DFT results

compound & space group & system & theory & remark & result \\
\hline
CrGeNbO$_6$ & P4$_2$nm, #102 & - & r2SCAN+U & without LO-TO splitting & highest zone-center phonon frequency 838 cm-1 \\
CoBr$_2$·2H$_2$O & C2/m, #12 & - & r2SCAN+U+rVV10 & - & mean on site force constant (Co) 136 N/m; mean on site force constant (O) 587 N/m; mean on site force constant (H) 264 N/m; mean on site force constant (Br) 63 N/m \\
IrSbSe$_4$ & C2/m, #12 & mobile holes (h⁺) & HSE06 + SOC & - & highest power factor over relaxation time (with a coefficient of at least 100 microvolt per K, 600 K) 17 ×10¹⁰ W/(m K² s) \\
MgBeSe$_2$ & I$\bar{4}$2d, #122 & - & r2SCAN & - & vibrational free energy (50 K) 46 meV/atom; vibrational free energy (100 K) 43 meV/atom; vibrational free energy (200 K) 29 meV/atom; vibrational free energy (298 K) 5 meV/atom; vibrational free energy (600 K) -107 meV/atom; vibrational free energy (1000 K) -314 meV/atom \\